Calculated properties

MACE-MPA-0 (machine-learned potential) gives NiTiGe4 (F222, no. 22) a formation energy of -0.15 eV/atom.

PET-OMAD-S (machine-learned potential) gives SrP (Fm-3m, no. 225) a formation energy of -0.61 eV/atom.

r2SCAN predicts that ZrSn2Ge3Se12 (P1, no. 1) has a formation energy of -0.45 eV/atom.

HSE06 gives CsCdBiBr6 (P312) a formation energy of -1.21 eV/atom.

SG4 predicts that Ag4Sr3Si2 (C2/m, no. 12) (remark: doubtful: it includes the strain energy of another functional's geometry) has a formation energy of -0.27 eV/atom.

GAM gives RuPt2AgIr4 (R-3m) (remark: doubtful: it includes the strain energy of another functional's geometry) a formation energy of 0.50 eV/atom.

RPA@r2SCAN predicts that PdSrH6 (R-3m, no. 166) has a formation energy of -0.23 eV/atom.

PET-OMat-S (machine-learned potential) gives Au5Cr3 (Cmmm, no. 65) (remark: not the ground state) a formation energy of 0.13 eV/atom.

PBEsol predicts that Ru7Mo6 (R-3m, no. 166) has a formation energy of 0.15 eV/atom.

r2SCAN predicts that Ge2Ga2S5 (P-3m1, no. 164) (remark: doubtful: it includes the strain energy of another functional's geometry) has a formation energy of -0.41 eV/atom.

rVV10 gives CSe2 (carbon diselenide) (Pnma, no. 62) a formation energy of 0.66 eV/atom.

SevenNet-l3i5 (machine-learned potential) gives AgPtF6 (R-3, no. 148) (initial structure: P-1) a formation energy of -1.33 eV/atom.

MACE-MPA-0 (machine-learned potential) gives ZnHgSn2S4 (R3m, no. 160) a formation energy of -0.33 eV/atom.

MACE-MPA-0+D3(BJ) (machine-learned potential) gives CuGaS2 (R-3m, no. 166) a formation energy of -0.45 eV/atom.

WC predicts that Ga2Cu3Pd3 (Pmmm, no. 47) (remark: doubtful: it includes the strain energy of another functional's geometry) has a formation energy of -0.40 eV/atom.

RPA@r2SCAN gives HfWSi3C5 (P3m1, no. 156) a formation energy of 0.09 eV/atom.